A Sr-on-Zn substitution (Sr_Zn) in wurtzite ZnO (P63mc, #186) (neutral, defect concentration 1 × 10²⁰ cm⁻³) was studied in PBEsol (partly with r2SCAN force constants) + T-matrix and Boltzmann transport (remark: the same calculation in r2SCAN missed its lab check), where its 300 K lattice thermal conductivity k⊥c equals 28.6 W/(m K) and its phonon thermal conductivity parallel to the c-axis at room temperature equals 30.8 W/(m K).

Within HSE06 (partly with r2SCAN force constants) + T-matrix and Boltzmann transport, a Mo-on-B substitution (Mo_B) in c-BAs (uncharged, spin moment 1 μB per defect, 1e20 defects per cm³) (remark: the same calculation in r2SCAN missed its lab check; leaves out scattering by the defect's spin or reorientation; rough, as its electronic state depends on the k-points) is found to have a lattice thermal conductivity κL at room temperature for a boundary mean free path of 20 nm of 17.6 W/(m K), a lattice thermal conductivity κL at room temperature for a boundary mean free path of 100 nm of 42.4 W/(m K) and a lattice thermal conductivity κL at room temperature for a boundary mean free path of 1000 nm of 73.7 W/(m K).

Within r2SCAN + T-matrix and Boltzmann transport, Al at an interstitial site (Al_i) in corundum-type Ga2O3 (defects of charge +3 at 1×10²⁰ cm⁻³, no scattering by free electrons or holes, mean over crystal directions) (remark: this method missed its lab check on dopants that give free carriers; the defect's scattering is probably a little low) is found to have a lattice thermal conductivity κL at room temperature with the defect modeled as a massless force-constant perturbation of 12.1 W/(m K).

A Li-on-Ga substitution (Li_Ga) in wurtzite GaN (1×10^20 uncharged defects per cm³, each with 2 unpaired electrons, mean over directions) was studied in r2SCAN + T-matrix and Boltzmann transport (remark: this method missed its lab check; leaves out scattering by the defect's spin or reorientation; the change in the bonds probably reaches beyond the atoms calculated; sensitive to a small gap between the defect's levels), where its κL (300 K, defect mass perturbation only) equals 163 W/(m K) and its phonon thermal conductivity at room temperature with defect-induced force-constant changes but no mass difference equals 79.9 W/(m K).

Within r2SCAN + T-matrix and Boltzmann transport, a W-on-Ge substitution (W_Ge) in zincblende GeSi (ordered approximant, net defect charge -2 e, 1×10²⁶ defects/m³, e-ph scattering omitted) (remark: this method missed its lab check on dopants that give free carriers; the real, disordered material conducts heat much less well) is found to have a lattice thermal conductivity κL at room temperature for a boundary mean free path of 20 nm of 7.36 W/(m K), a lattice thermal conductivity κL at room temperature for a boundary mean free path of 100 nm of 14.5 W/(m K) and a lattice thermal conductivity κL at room temperature for a boundary mean free path of 1000 nm of 24.7 W/(m K).

A Ca-on-C substitution (Ca_C) in 4H-SiC (4H, Ca displaced from the h C lattice site, +3 charge state, 1 unpaired electron, no free-carrier scattering, defect density 1×10²⁰ /cm³, directional average) was studied in r2SCAN + T-matrix and Boltzmann transport (remark: this method missed its lab check on dopants that give free carriers; leaves out scattering by the defect's spin or reorientation; may not be converged in the phonon mesh; rough, as its electronic state depends on the k-points), where its κL (300 K, defect mass perturbation only) equals 298 W/(m K).

Within HSE06 (partly with r2SCAN force constants) + T-matrix and Boltzmann transport, a vanadium-on-Al substitution in α-Al2O3 (defects of charge +2 at 1×10²⁰ cm⁻³, no scattering by free electrons or holes, mean over crystal directions) (remark: the same calculation in r2SCAN missed its lab check on dopants that give free carriers) is found to have a κL (300 K, defect mass perturbation only) of 35.2 W/(m K).

Within HSE06 (partly with r2SCAN force constants) + T-matrix and Boltzmann transport, a Cr-on-Ga substitution (Cr_Ga) in zincblende GaAs (neutral defect with 3 unpaired electrons) (remark: the same calculation in r2SCAN missed its lab check; leaves out scattering by the defect's spin or reorientation; rough, as its electronic state depends on the k-points; rough, as an atom is too loosely held to be harmonic) is found to have a κph (T = 300 K, n_def = 1 × 10¹⁷ cm⁻³) of 45.3 W/(m K), a κL at room temperature with 1 × 10¹⁸ defects/cm³ of 42.2 W/(m K), a 300 K lattice thermal conductivity at a defect density of 1E19 cm-3 of 33.0 W/(m K), a lattice thermal conductivity at room temperature for a defect concentration of 1 × 10²⁰ cm⁻³ of 16.6 W/(m K) and a κL at room temperature with 1 × 10²¹ defects/cm³ of 4.47 W/(m K).